When the reaction Ta(NtBu)(NMe2)3 → TaC10H27N4* (in which the surface's N-Si bond parts; Ta(NtBu)(NMe2)3 = (tert-butylimido)tris(dimethylamido)tantalum) on a-Si3N4 with 4.3 NH2/nm² and 4.3 NH/nm² (10 Pa gas pressure, 1.16 nm² cell) is calculated with transition-state theory on HSE06-D3(BJ)//r²SCAN+rVV10 (remark: r2SCAN+rVV10 missed its lab check on sticking probabilities; crowded by its periodic images; its edge-sharing tetrahedra may be unusually reactive; one patch of a glass that a learned potential made; other bonds change too; the product can fall back, so it assumes a further step that takes 1 s; the slab has a lower form; with estimated vibrations), the log₁₀ of the net reaction rate per surface site (s⁻¹) at 150 °C, side reactions ignored is -4.1, the log₁₀ of the net reaction rate per surface site (s⁻¹) at 250 °C, side reactions ignored is -4.2, the log₁₀ of the net reaction rate per surface site (s⁻¹) at 350 °C, side reactions ignored is -4.3 and the log₁₀ of the net reaction rate per surface site (s⁻¹) at 450 °C, side reactions ignored is -5.7. When the entrance-channel complex of the gas-phase SiH(CH3)3 + AlH3 → SiH2(CH3)2 + AlH2(CH3) exchange reaction (S = 0) is calculated with r²SCAN-D4//ωB97X-D3(BJ) (remark: not checked against measurements), the H − H(separated reactants) at 298 K is -46.4 kJ mol⁻¹. When an O atom (neighbours Ga at 2.01 Å (which has 5 O), In at 2.11 Å (5 O), In at 2.17 Å (6 O); 2.05 Å from the defect) at an O vacancy (charge +2; the missing O was bonded to 3 In and 1 Ga; nearest metals In at 2.0 Å, In at 2.2 Å, Ga at 2.8 Å, In at 2.8 Å and In at 3.5 Å) in amorphous phase of InGaZnO4 (270 K/ps quench) is calculated with r²SCAN ΔSCF (remark: not checked against measurements; a learned potential made the glass; the structure isn't a minimum in HSE06; includes a lasting rearrangement of the glass; without the cell's charged background, about 0.2 eV higher per unit of positive charge), the O 1s XPS binding energy shift vs. the mean over O atoms in the defect-free film is -0.13 eV. We ran ωB97M-V//ωB97X-D3(BJ) on the gas-phase dissociation nPr⁻ → C2H5⁻ + CH2 (parent molecule: propyl radical) (remark: not checked against measurements; the ion is at best metastable) and found that its ΔE_diss(0 K) is 4.37 eV. We ran r2SCAN on the asymmetric 58° (5 -7 2 11)/(5 -3 -2 -1) grain boundary in hcp Ru (remark: not checked against measurements) and found that its GBE is 2.18 J/m². We ran HSE06 on the vacancy–vacancy complex (Va_O–Va_O) in zircon-type ZrSiO4 (lowest formation energy configuration for each q) (remark: not checked against measurements) and found that its ΔE^f (q = 0, hydrostatic, ΔV/V0 = -1.5%) is -94 meV, its ΔE^f (q = 0, hydrostatic, ΔV/V0 = +1.5%) is 74 meV, its strain-induced shift in formation energy under -2% in-plane biaxial strain on (001), charge state q = 0 is -89 meV, its strain-induced shift in formation energy under +2% in-plane biaxial strain on (001), charge state q = 0 is -7 meV, its change in defect formation energy at -1% strain under uniaxial stress along [100] for charge state 0, most favorable orientation is -11 meV and its change in defect formation energy at +1% strain under uniaxial stress along [100] for charge state 0, most favorable orientation is -1 meV. We ran HSE06+rVV10 on r²SCAN+rVV10 geometries on one palladium atom on an unsupported 1H-WSe2 monolayer with two neighbouring selenium vacancies on the upper side (adsorbed state reached from the upper face, periodic substrate layer of 79 atoms) and found that its HOMO energy relative to the vacuum level on the atom's side is -5.51 eV and its LUMO energy relative to the vacuum level on the atom's side is -3.92 eV. We ran harmonic transition-state theory on RPBE//rev-vdW-DF2 on the reaction TiCpCl3* + Al(CH3)2Cl* → TiCpCl2* + Al(CH3)2Cl2* on Al-terminated Al3Ti(110) (remark: an adsorbate has partly split; only an estimate, as no saddle converged) and found that its log10 of the site-normalized forward rate constant in s⁻¹ at unit coverages, 200 °C is 8.0, its log10 of the site-normalized forward rate constant in s⁻¹ at unit coverages, 300 °C is 8.5 and its log10 of the site-normalized forward rate constant in s⁻¹ at unit coverages, 400 °C is 8.8. We ran DD-RSH-CAM on Cr on Mg's site in MgO (space group Fm-3m) (remark: this method missed its lab check on levels) and found that its FWHM at room temperature of the luminescence from hole capture by a centre of charge 0 is 0.90 eV. We ran transition-state theory on r²SCAN+rVV10 (no better than guessing on published processes) on the initial uptake of bis(ethylcyclopentadienyl)ruthenium after the inhibitor benzaldehyde (100 Pa; a layer with a one-molecule gap in each cell wherever it stays) on clean Ru(0001) vs. methylated amorphous SiO2 as a proxy for SiOCH, with Si-CH3 and OH densities of 2.8 and 1.4 nm⁻² (precursor pressure of 10 Pa) (remark: this method missed its lab check on sticking probabilities; first steps on ideal surfaces, not a film's selectivity; one patch of a glass that a learned potential made; the limits are for a further step that takes 1 s or no time; the slab may have a lower form; this approach missed its lab check on selectivity; uptake on Ru(0001) may be too high; uptake on SiOCH is rough) and found that its lower limit of log10 of the uptake-rate ratio Ru(0001)/SiOCH at 150 °C is 18.8 and its upper bound of log_10(r_Ru(0001)/r_SiOCH), r = uptake rate, at 150 °C is 22.8. We ran rev-vdW-DF2 on BO on Ni-terminated δ-Ni2Si(100), axes b < a < c and found that its q_ads (Bader) is -0.34 e, its adsorption-induced work function change at a coverage of one adsorbate per 1.05 nm² is 0.45 eV and its wavenumber of the stiffest harmonic adsorbate mode is 1589 cm⁻¹. We ran CCSD(T)//PBE0-D3(BJ) on the gas-phase reaction MoF4(OH) → MoF4 + OH (remark: not checked against measurements) and found that its bond dissociation enthalpy at 298 K is 331.1 kJ mol⁻¹. We ran r²SCAN + one-dimensional multiphonon theory with HSE06 coupling on Sn on Hf's site next to a vacancy of O in monoclinic HfO2 (space group P21/c) (on the O site with 3 Hf neighbours at a mean 2.08 Å, net spin 0 μB at charge 0 and 1 μB at charge -1) (remark: from an extrapolated curve; near or past the s-wave limit, so it only shows fast capture; such values missed their lab check badly, and real capture can be far faster) and found that its electron-capture cross section of the 0 charge state at room temperature, direct multiphonon process is 1.9e-14 cm². When InMe3 adsorbed on Si(100)-(2×1), with one F on each dimer atom (coverage 0.85 per nm², intact) is calculated with RPBE-D3//r²SCAN+rVV10 (remark: not checked against measurements; at best metastable, as a reacted form is lower in r2SCAN+rVV10), the adsorbate binding energy Eb (more negative = stronger binding) is -0.22 eV. We ran optB88-vdW//r²SCAN+rVV10 on the reaction [C4H9S]* + RuCp2 → C5H5* + [C4H9S]Ru(C5H5) (RuCp2 = bis(cyclopentadienyl)ruthenium) at a full inhibitor layer of butanethiol (bound by BuSH → C4H9S* + ½ H2; 6.1 per nm²), less one molecule per cell, on Cu(111) (clean surface) (in-plane cell area 1.48 nm²) (remark: not checked against measurements) and found that its reaction energy from the separated reactants to the separated products is 2.89 eV. We ran r²SCAN+rVV10 with HSE06 band edges on an interstitial zinc atom in 2H-molybdenum diselenide (space group P6_3/mmc) (remark: a lower state may be missing) and found that its E_ZPL (hole capture, initial charge 0) is 0.76 eV, its reorganization energy for hole capture by the q = 0 defect is 0.03 eV and its FWHM at room temperature of the luminescence from hole capture by a centre of charge 0 is 0.09 eV.